formula, symmetry, case, theory, remark, result, experiment
BaCaPrBiO6, "P-1, No. 2", -, HSE, 4f levels left out, calculated band gap 3.5 eV, -
CuCd2GaTe4, "I-4, No. 82", -, r²SCAN, -, density 5.82 g/cm³; energy above competing phases 13 meV/atom; cohesive energy 2.69 eV/atom, -
ordered CoGe0.25Si0.75, "P2_1/m, No. 11", no spin, r²SCAN, -, calculated band gap 0.0 eV, -
calcite-type FeBO3, R-3c, -, r2SCAN+U+rVV10, -, bulk modulus 201 GPa, "bulk modulus = 223.5 GPa (trigonal, 298 K, adiabatic, Hill average of single-crystal stiffnesses, Brillouin scattering)"
La3O3Se, "C2/m, No. 12", -, r²SCAN, -, volume 22 Å³/atom, -
Y3As2Te, "P-3m1, No. 164", -, r²SCAN, -, formation energy -1.8 eV/atom, -
Cu4ZrTe4, P-43m, -, r²SCAN, -, density 6.33 g/cm³; energy above competing phases 58 meV/atom; cohesive energy 3.74 eV/atom, -
Li5InSe4, "P2_1/m, No. 11", -, DD-r2SCANH with spin-orbit coupling, -, calculated band gap 3.4 eV, -
DyS, P63/mmc, -, r²SCAN, 4f moments left out, net magnetic moment 0.0 μB/atom, -
ScPtSi2, "Pnma, No. 62", (201)-oriented surface, r²SCAN, -, work function 4.2 eV, -
In2Cr3O8, "C2/m, No. 12", -, r²SCAN, -, volume 11 Å³/atom, -
LiTi4N4, "I4/m, No. 87", -, r²SCAN, -, net magnetic moment 0.0 μB/atom, -
MnTh4O4Se5, I4/mmm, (001) surface, r²SCAN, -, adsorption energy of whole H2 in r2SCAN -0.06 eV, -
rhombohedral LaGaO3, -, -, HSE, -, calculated band gap 5.5 eV, "LaGaO3 (orthorhombic perovskite, Pnma): band gap = 4.4 eV"
Cu2CoO4, "Fd-3m, No. 227", -, r2SCAN+U, -, volume 10 Å³/atom, -
Cu2InAlSe2S2, P1, -, "the study of doping limits (r2SCAN, against HSE06's band edges)", -, n-type doping limit below the conduction-band bottom 0.42 eV; p-type doping limit above the valence-band top -0.17 eV, -